First-principles data

Q: What does transition-state theory on optB88-vdW//r²SCAN+rVV10 give for NH3 adsorbed on a full inhibitor layer of (dimethylamino)trimethylsilane (bound by SiMe3(NMe2) + H* → SiC3H9* + C2H7N; 2.8 per nm²) on amorphous SiO$_{2}$ with 4.1 OH per 100 Å² of surface (1.45 nm² slab cell, gas phase at 10 Pa) (remark: r2SCAN+rVV10 missed its lab check on layers' densities and losses; one patch of a glass that a learned potential made; the slab has a lower form)?
A: The lg θ$_{eq}$ for molecular adsorption at 250 °C, with no reactions considered is -7.6.

Q: What does transition-state theory on rev-vdW-DF2//r²SCAN+rVV10 give for RuO4 adsorbed on a full inhibitor layer of benzenethiol (bound by PhSH + NH2* → C6H5S* + NH3; 3.4 per nm²), less one molecule per cell, on amorphous Si$_{3}$N$_{4}$ with surface densities of 4.3 NH$_{2}$ and 4.3 NH per nm² (1.16 nm² slab cell, gas phase at 10 Pa) (remark: not checked against measurements; one patch of a glass that a learned potential made; the slab has a lower form; with estimated vibrations)?
A: The lg θ$_{eq}$ for molecular adsorption at 250 °C, with no reactions considered is -8.4.